{"formula": "transfer of one hydrogen atom from CH3OH* to the surface, leaving CH3O*, on Ir(211) initially covered with 1.6 Cp rings/nm²", "case": "in-plane cell area 1.82 nm²", "xc": "r²SCAN+rVV10//rev-vdW-DF2", "remark": "the same calculation in rev-vdW-DF2 missed its lab check on clean surfaces' barriers", "activation barrier from the adsorbed reactant [eV]": 0.57, "reverse activation barrier from the separately adsorbed products [eV]": 1.43}